DFT results

a-SiO2 (4.1 F/nm²), etch step (*O)SiF3 + COF2(g) → *OCOF + SiF4(g) (COF2 breaking the last Si-O back bond; once the site has reacted with 2 HF), initial coordination shell of the reacting Si: 3 F at 1.56, 1.57 and 1.57 Å plus 1 O at 1.60 Å, scissile bond 1.60 Å, supercell area 1.45 nm² / transition-state theory on HSE06-D3(BJ)//r2SCAN+rVV10 with a ωB97M-V cluster correction (remark: r2SCAN+rVV10 missed its lab check on barriers; one patch of a glass that a learned potential made; one site of one small amorphous model; the surface is metastable, as it has a lower form) / log10 of the elementary-step rate per free surface site in s⁻¹ from the gas at p = 1 Torr and T = 25 °C: -38.8 / log10 of the elementary-step rate per free surface site in s⁻¹ from the gas at p = 1 Torr and T = 250 °C: -22.4 / log10 of the elementary-step rate per free surface site in s⁻¹ from the gas at p = 1 Torr and T = 600 °C: -13.5 / log10 k (k in s⁻¹, reaction from the adsorbed state, 25 °C): -32.4 / log10 k (k in s⁻¹, reaction from the adsorbed state, 250 °C): -14.2 / log10 k (k in s⁻¹, reaction from the adsorbed state, 600 °C): -4.5
(110)-oriented silicon in which every top surface atom carries one H atom, etch step (*Si)(*SiH)2Si• + CH3F(g) → (*Si)(*SiH)2SiF + CH3(g) (the dangling bond taking F from CH3F), 1.25 nm² supercell / transition-state theory on rev-vdW-DF2//r2SCAN+rVV10 (remark: r2SCAN+rVV10 missed its lab check on barriers; semilocal DFT tends to lower or remove radicals' barriers) / log10 of the elementary-step rate per free surface site in s⁻¹ from the gas at p = 1 Torr and T = 25 °C: -3.8 / log10 of the elementary-step rate per free surface site in s⁻¹ from the gas at p = 1 Torr and T = 250 °C: -0.4 / log10 of the elementary-step rate per free surface site in s⁻¹ from the gas at p = 1 Torr and T = 600 °C: 1.7 / log10 k (k in s⁻¹, reaction from the adsorbed state, 25 °C): 3.2 / log10 k (k in s⁻¹, reaction from the adsorbed state, 250 °C): 7.3